TcIr7N16 (No. 1)
functional: r2SCAN
density ρ: 12.53 g cm⁻³
decomposition energy (negative if stable): 346 meV per atom
atomization energy per atom: 5.22 eV/atom

Sc6SiS5 (No. 12)
functional: r2SCAN
elongation of the equilibrium crystal shape: 1
flatness of the Wulff construction: 1.002
Wulff area fraction of the main facet family: 67 %
area-averaged γ of the equilibrium crystal shape (ECS): 0.69 J/m2
formation energy E_f of 5 nm NPs: -1.799 eV/atom
Wulff shape sphericity Ψ: 0.81

ScCu4Al (Cmmm)
functional: r2SCAN
cell volume per atom: 14 Å³/atom

Sn15TiS32 (No. 166)
functional: r2SCANh
heat of formation: -0.5 eV/atom

ZrSi2O6 (No. 15)
functional: r2SCAN+rVV10
heat of formation: -3.3 eV/atom

W2Gd2O9 (No. 14)
functional: r2SCAN
density ρ: 8.51 g cm⁻³
decomposition energy (negative if stable): -3 meV per atom
atomization energy per atom: 6.79 eV/atom

(150)-oriented CdCoDy surface (No. 63)
functional: r2SCAN
surface energy σ: 1.2 J/m2

Hf8C4N (No. 166), oxygen interstitial (O_i)
functional: r2SCAN
interstitial oxygen binding energy: 6.14 eV
effective volume of one added oxygen atom: -0.8 Å^3
total magnetic moment of the cell with one extra O atom relative to the pristine cell: 0.00 Bohr magnetons

KNaSmNbO5 (P4/nmm), face: (1 1 1)
functional: r2SCAN
overpotential for the oxygen evolution reaction (OER): 1.06 V
ΔG(OH* → O*): 2.29 eV
free energy of adsorption ΔG_ads of OH: 1.87 eV

AgSeO3 (No. 12)
functional: HSE06
theoretical band gap: 1.6 eV

Ti3N2 (Immm)
functional: r2SCAN+rVV10
cell volume per atom: 11 Å³/atom

PtSi64 (No. 166), copper interstitial (Cu_i)
functional: a hydrogen-like model (on r2SCAN's band mass)
remark: a hydrogen-like estimate
donor level below the CBM: 0.03 eV
deepest defect transition level, from the nearer of the VBM and CBM: 0.03 eV

MnFeAl (Pmmm)
functional: r2SCAN
remark: 55% if the elements aren't told apart
Wulff area fraction of the main facet family: 36 %

thortveitite-type Sc2Ge2O7
functional: r2SCAN
bulk modulus B: 155 GPa

CuAu-ordered GaAlAs2 (P-4m2)
functional: the study of doping limits (r2SCAN+rVV10, against HSE06's band edges)
EF − EV at the p-type doping limit: -0.50 eV
upper limit of the Fermi level under n-type doping, measured down from the CBM: -0.231 eV

(111)-oriented CoTcZr2 surface (No. 225)
functional: r2SCAN
surface energy σ: 2.3 J/m2

Sm2SeS2 (No. 71)
functional: HSE06
remark: 4f levels left out
theoretical smallest direct band-gap energy Eg,dir: 2.89 eV
theoretical band gap with SOC: 2.59 eV

SbAsSe3 (Pnma)
functional: r2SCAN+D4
modulus of rigidity: 16 GPa
modulus of elasticity: 40 GPa

Cs2TiO8P2 (No. 62)
functional: r2SCAN
density ρ: 3.54 g cm⁻³
decomposition energy (negative if stable): 8 meV per atom
atomization energy per atom: 5.41 eV/atom

PtCr2O8 (C2/m)
functional: HSE06
theoretical smallest direct band-gap energy Eg,dir: 2.47 eV

(001)-oriented Ga2HgTe4 surface (No. 121)
functional: r2SCAN+rVV10
IP: 4.7 eV

(100)-oriented Zr5N2 surface (No. 15)
functional: r2SCAN
surface energy σ: 2.0 J/m2

Ag2BaSiS4 (No. 23)
functional: r2SCAN+rVV10
total magnetic moment per atom: 0.0 μB per atom

Ce2Te3 (No. 62)
functional: r2SCAN
theoretical smallest direct band-gap energy Eg,dir: 0.27 eV
experiment: Ce2Te3 (I-43d): band gap = 1.2 eV